We ran r²SCAN on HfTaSi2As2 in No. 99 and found that its mean atomic volume is 16.8 A^3/atom.
We ran r2SCAN+rVV10 on C10H12Br2O2 in No. 2 and found that its mean atomic volume is 10.2 A^3/atom.